First-principles data

HSE gives LaZrN2I (P21/m) (at 2 GPa) a volume per atom of 23 Å3/atom.